Computed values

| compound | case | functional | remark | result |
|---|---|---|---|---|
| a Ga vacancy near the interface of SiO2 on the polar faces of GaN | 6.0 Å into the GaN from interface 1, the Ga face, (0001), of GaN against SiO2, at a site bonded to 4 N | HSE | one site in one model; not converged with the cell's size; an unsure charge correction; this method missed its lab check | thermodynamic transition level ε(-2/-3) relative to the valence band maximum of amorphous SiO2 3.19 eV; depth of the (-2/-3) defect level below the conduction band edge of amorphous SiO2 4.28 eV |
| a Si vacancy near the interface of SiO2 on the polar faces of 4H-SiC (model 3) | 0.6 Å into the 4H-SiC from interface 1, the Si face, (0001), of 4H-SiC against SiO2, at a site bonded to 3 C + 1 O | HSE | one site in one model; the defect moves or rebonds away from this site; includes a wider rearrangement of the stack; its rebonding leaves an atom further out short of a bond; a broken-symmetry spin state; this method missed its lab check | thermodynamic transition level ε(+1/0) relative to the valence band maximum of amorphous SiO2 4.37 eV; depth of the (+1/0) defect level below the conduction band edge of amorphous SiO2 3.10 eV |
| Cl interstitial near the amorphous SiO2/amorphous InGaZnO4 interface | within amorphous InGaZnO4, 0.1 Å off interface 2, attached to 1 O in charge state q = +1, to 1 In and 1 Si in charge state q = -1 | HSE | one site in one model; a metastable level; the glass itself may hold the carrier; this method missed its lab check | thermodynamic transition level ε(0/-1) relative to the valence band maximum of amorphous SiO2 2.14 eV; depth of the (0/-1) defect level below the conduction band edge of amorphous SiO2 5.33 eV |
| O interstitial near the amorphous ZrO2/amorphous SiO2 interface | depth of 0.8 Å in amorphous ZrO2 from interface 1, 2 O neighbor(s) in charge state +2, 3 Zr neighbor(s) in charge state -2 | HSE | one site in one model; a metastable level; the defect moves or rebonds away from this site; not converged with the cell's size; its depth differs with its charge; this method missed its lab check | thermodynamic transition level ε(-1/-2) relative to the valence band maximum of amorphous SiO2 1.87 eV; depth of the (-1/-2) defect level below the conduction band edge of amorphous SiO2 5.60 eV |
| a Si vacancy near the interface of SiO2 on Si(001) (model 3) | 7.6 Å into the Si from interface 1, at a site bonded to 4 Si | HSE | one site in one model; this method missed its lab check | thermodynamic transition level ε(0/-1) relative to the valence band maximum of amorphous SiO2 4.08 eV; depth of the (0/-1) defect level below the conduction band edge of amorphous SiO2 3.40 eV; thermodynamic transition level ε(-1/-2) relative to the Si valence band maximum 0.95 eV; EC − Et (-1/-2, Si) 0.18 eV; thermodynamic transition level ε(-1/-2) relative to the valence band maximum of amorphous SiO2 4.36 eV; depth of the (-1/-2) defect level below the conduction band edge of amorphous SiO2 3.11 eV |
| near-interface O interstitial in the m-HfO2(001)/a-SiO2 stack | 6.3 Å into the monoclinic HfO2 from interface 1, bonded to 3 Hf + 1 O at charge +2, bonded to 3 Hf at charge -2 | HSE | one site in one model; a metastable level; this method missed its lab check | thermodynamic transition level ε(+1/0) relative to the valence band maximum of amorphous SiO2 1.71 eV; depth of the (+1/0) defect level below the conduction band edge of amorphous SiO2 5.77 eV; 0/-1 transition energy with respect to the valence-band top of monoclinic HfO2 2.59 eV; energy of the monoclinic HfO2 CBM above the (0/-1) defect transition level 3.09 eV; thermodynamic transition level ε(0/-1) relative to the valence band maximum of amorphous SiO2 3.15 eV; depth of the (0/-1) defect level below the conduction band edge of amorphous SiO2 4.32 eV |